{"compound": "F-terminated Ge(110) (one F per surface Ge atom)", "system": "etch step (*Ge)GeF3 + H2O(g) → *GeH + GeF3(OH)(g) (H2O breaking the last Ge-Ge back bond; once the site has reacted with 2 F2), 1.36 nm² cell", "method": "r2SCAN+rVV10", "remark": "its k-points omit Γ, so the gap may be too wide", "highest occupied level of the slab relative to the vacuum level before reaction [eV]": -7.70, "energy of the lowest unoccupied state of the initial slab, referenced to vacuum [eV]": -5.71}
{"compound": "clean β-Si₃N₄(0001) surface", "system": "etch step PF3(g) → F (on 1 Si) + PF2 (on 1 N and 1 Si) (PF3 breaking its P-F bond), 1.50 nm² cell", "method": "r2SCAN+rVV10", "remark": "the surface is metastable, as it has a lower form", "highest occupied level of the slab relative to the vacuum level before reaction [eV]": -6.21, "energy of the lowest unoccupied state of the initial slab, referenced to vacuum [eV]": -3.34, "change in the slab's outward dipole per simulation cell from the unreacted surface to the products before desorption [e Å]": 0.08}